Calculated properties

Within rev-vdW-DF2, SiH3N(CH3)2 adsorbed on the CH3-precovered, Si-terminated C54-TiSi2(111) surface (8.8 CH3/nm²) (1.36 nm² cell) (remark: the surface itself rearranges; an adsorbed state may be short-lived; it may split as it lands; may include a further rebuilding of the surface) is found to have a C-N bond length within the adsorbate of 1.46 Å, a N-Si bond length within the adsorbate of 1.74 Å and a longest Si-H bond length within the adsorbate of 1.50 Å.